compound	space group	case	functional	near-Fermi-level density of states (DOS, window half-width ≈ 0.2 eV) [states/eV per atom]
Cu2LaSb2Zr	P-3m1	at the lattice parameters of LaZrPd2Sb2	r2SCAN+SOC	0.483
MoSiTa	Fmmm	-	r2SCAN+SOC	0.752
PbW5	Cmmm	-	r²SCAN	0.701
Ti4MoPd3	P4/mmm	-	r2SCAN-L	1.214